First-principles data

Q: What does HSE06 give for the complex formed by the O vacancy and F substituting for O in hafnium silicate (#141) (charge 0, spin 1/2, about Cs symmetry, nucleus: Hf with 7 O at 2.08 to 2.27 Å, 2.98 Å from the atom with the most spin) (remark: hardly checked against measurements for such a metal; this charge is never the stable one; the orbital term is left out, and may be large; the isotropic part lacks core polarization)?
A: The ¹⁷⁷Hf principal hyperfine coupling constant (smallest in magnitude) is 42.6 MHz, the hafnium-177 hyperfine interaction tensor eigenvalue with the middle absolute value is 43.4 MHz and the largest-magnitude principal value of the ¹⁷⁷Hf hyperfine tensor is 50.8 MHz.

Task: estimate the PW6B95-D3(BJ)//ωB97X-D3(BJ) result for the gas-phase ligand-exchange reaction Hf(CH$_{3}$)$_{2}$Cl$_{2}$ + Al(CH$_{3}$)$_{3}$ → Hf(CH$_{3}$)$_{3}$Cl + Al(CH$_{3}$)$_{2}$Cl (remark: not checked against measurements).
Answer: H(products) − H(reactants) at 298 K 36.1 kJ/mol